First-principles data

Q: What does HSE give for substitutional Cu on the Zn site in B4 zinc monoxide (charge +1, spin 1, about C1 symmetry, nucleus: O with 1 Cu at 1.88 Å and 3 Zn at 2.00 to 2.05 Å, 1.88 Å from the atom with the most spin)?
A: The net p spin on the atom (in its PAW sphere) is 0.181 electrons.

Task: estimate the ωB97M-V//ωB97X-D3(BJ) result for the gas-phase dissociative ionization e⁻ + Rh(hfac)(C2H4) → Rh(hfac)⁺ + C2H4 + 2 e⁻ (hfac: hexafluoroacetylacetonato) (remark: not checked against measurements).
Answer: thermochemical threshold energy at 0 K 9.82 eV

Task: estimate the HSE06 ΔSCF on r2SCAN geometries result for a Zn atom (neighbours O at 1.90, 2.09, 2.11 and 2.43 Å; H at 1.67 Å; nearest metal In at 2.94 Å; 1.67 Å from the defect) at an O vacancy holding one H (charge -1; as H on metal; the missing O was bonded to 1 In and 2 Ga; nearest metals Ga at 1.5 Å, Ga at 1.7 Å, In at 2.7 Å, Zn at 3.1 Å and In at 3.5 Å) in amorphous In-Ga-Zn oxide (In:Ga:Zn = 1:3:2) (remark: not checked against measurements; a learned potential made the glass; metals trap two of the electrons, and in HSE06 such forms are almost never as stable as charge +1; without the cell's charged background, about 0.2 eV higher per unit of positive charge).
Answer: core-level Zn 2p binding-energy shift (relative to its element's mean in the defect-free film) 0.10 eV

Q: What does harmonic transition-state theory on RPBE//rev-vdW-DF2 give for SiH3(a) → SiH2(a) + H(a) on the Si-terminated (112) face of the tetragonal polymorph of MoSi2 (remark: the saddle has no imaginary mode on a rigid slab)?
A: The log10 of the forward rate constant in s⁻¹ (200 °C) is 6.6, the log10 of the forward rate constant in s⁻¹ (300 °C) is 7.4, the log10 of the forward rate constant in s⁻¹ (400 °C) is 8.0 and the log10 of the backward rate constant in s⁻¹ (300 °C, per site at unit coverages) is 6.5.

Q: What does ωB97X-D3(BJ) give for gaseous SiCl3(NHtBu)⁺ (doublet, cation of: (tert-butylamino)trichlorosilane)?
A: The Si-Cl distance (center to ligand) is 1.993 Å, the Si-N distance is 1.823 Å, the smallest Cl-Si-Cl angle is 113 degrees, the largest Cl-Si-Cl angle is 114 degrees, the smallest Cl-Si-N angle is 103 degrees and the largest Cl-Si-N angle is 107 degrees.

Q: What does r2SCAN ΔSCF on r2SCAN+rVV10 geometries give for a C atom (in C8H10O2Ru; bonded to 3 C and Ru; one of 2 alike) of the adsorbed product of the step Ru(dmbd)(CO)3 → Ru(dmbd)(CO)2* + CO* (dmbd = 2,3-dimethylbutadiene) on 0.25 ML O(hcp)/Ru(0001)-(2×2) (coverage 0.99 per nm²) (remark: not checked against measurements; the product may have lower forms)?
A: The core-level C 1s binding-energy shift (relative to C bonded to 3 C and Ru in gaseous Ru(dmbd)(CO)3, after adding the adsorbate-free surface's work function) is -1.35 eV, the initial-state part of the C 1s shift (relative to C bonded to 3 C and Ru in gaseous Ru(dmbd)(CO)3, after adding the adsorbate-free surface's work function) is 0.64 eV and the final-state (screening) part of the C 1s shift (relative to C bonded to 3 C and Ru in gaseous Ru(dmbd)(CO)3, after adding the adsorbate-free surface's work function) is -1.99 eV.

Task: estimate the PBEsol on HSE06 geometries result for substitutional Mg in diamond cubic elemental silicon (space group #227) (charge -1, spin 1/2, about C3v symmetry, nucleus: Mg with 4 Si at 2.49 to 2.66 Å, part of the defect, 2.66 Å from the atom with the most spin) (remark: the isotropic part lacks core polarization).
Answer: isotropic ²⁵Mg hyperfine coupling a -0.42 MHz and axial ²⁵Mg hyperfine coupling b (A∥ = a + 2b) -2.17 MHz

Q: What does LAK on r2SCAN geometries give for a Ga atom (bonded to 5 O; 2.41 Å from the defect) at interstitial H (charge +1; as a hydroxyl; nearest metals Ga at 2.4 Å, In at 2.5 Å, In at 2.7 Å, In at 2.9 Å and In at 3.0 Å) in non-crystalline InGaZnO4 (remark: such values missed their lab check; a learned potential made the glass)?
A: The quadrupole coupling C_Q of ⁷¹Ga is 15.0 MHz.

Task: estimate the HSE06 on r2SCAN+rVV10 geometries result for an antipolar o-HfO2 (001) film (Pbca, freestanding, 2 cation layers thick) (indexed on a 10.0 × 5.2 × 5.0 Å cell, bare) (remark: not checked against measurements; the film left that phase as it relaxed, and what it became depends on the search; the k-mesh can miss a band edge).
Answer: ionisation energy (mean of both faces) 8.33 eV, electron affinity (mean of both faces) 2.40 eV and calculated band gap (counting any surface states) 5.92 eV

Task: estimate the LDA on r2SCAN+rVV10 geometries result for a shorted thin-film capacitor of wurtzite-structured Al0.67Sc0.33N(0001) with Nb-terminated NbN(111) as top and bottom electrodes (8 cation planes thick, ordered alloy with zigzag chains of the rarer cation, rock-salt NbN strained to fit the film, abrupt single-domain model) (remark: not checked against measurements; the electrode is strained by up to 5.0%; a band edge may be pinned at the Fermi level).
Answer: out-of-plane electric field in the film (negative if it opposes the polarization) -3.4 MV/cm

Task: estimate the ωB97M-V//PBE0-D3(BJ) result for the gas-phase reaction Te(NMe2)2 + NH3 → Te(NH2)(NMe2) + HNMe2 (remark: not checked against measurements).
Answer: reaction enthalpy at 298 K 9.5 kJ/mol, Gibbs energy of reaction at 298 K and 1 bar 1 kJ/mol, Gibbs energy of reaction at 500 K and 1 bar -5 kJ/mol and Gibbs energy of reaction at 700 K and 1 bar -12 kJ/mol

Q: What does RPBE//rev-vdW-DF2 give for HF/Mo(321) (remark: the same calculation in rev-vdW-DF2 missed its lab check)?
A: The adsorption energy (negative if bound) is -0.27 eV.

Q: What does PBE0-D3(BJ)/SMD//B3LYP-D4 give for the reaction H2O + Si(OSiH3)3(OP(O)(OH)2) → Si(OH)(OSiH3)2(OP(O)(OH)2) + SiH3(OH) in water (undissociated molecules at 1 mol/L in pure water, no explicit solvent) (remark: checked against only a few measurements)?
A: The Gibbs energy of reaction at 25 °C is 1.9 kJ/mol.

Task: estimate the ωB97M-V//ωB97X-D3(BJ) result for the gas-phase reaction Si(CH3)3(OCH3) + Si(OCH3)(OSiH3)3 → Si(CH3)3(OSi(OSiH3)3) + CH3OCH3 (second reactant: a molecular model of a methoxy group; surface modeled: silica) (remark: not checked against measurements).
Answer: reaction enthalpy at 298 K -41.8 kJ/mol, Gibbs energy of reaction at 100 °C and 1 bar -25.8 kJ/mol, Gibbs energy of reaction at 200 °C and 1 bar -21.8 kJ/mol, Gibbs energy of reaction at 300 °C and 1 bar -17.9 kJ/mol and Gibbs energy of reaction at 400 °C and 1 bar -14.0 kJ/mol

Q: What does r2SCAN+rVV10 on rev-vdW-DF2 geometries give for an ordered monolayer of the aminosilane C22H49NSi (O-H* + R-SiMe2(NMe2) → O-SiMe2R* + HNMe2, R = octadecyl) on hydroxylated (0001) surface of α-quartz SiO2 (geminal silanols, 9.7 OH/nm²) (3.25 molecules per nm², 2 per cell) (remark: not checked against measurements)?
A: The reaction energy per molecule (from the uncoated surface and the gas, negative if favourable) is -1.44 eV.

Task: estimate the PW6B95-D3(BJ)//ωB97X-D3(BJ) result for the gas-phase protolysis Ir(MeCp)(chd) + N2H4 → Ir(NH2NH)(chd) + MeCpH (MeCpH: 1-methylcyclopentadiene, chd: 1,3-cyclohexadiene) (remark: the same calculation in ωB97M-V missed its lab check on activation energies; the saddle lies below the separated products).
Answer: activation enthalpy at 298 K (from separated reactants, singlet path) 154.7 kJ/mol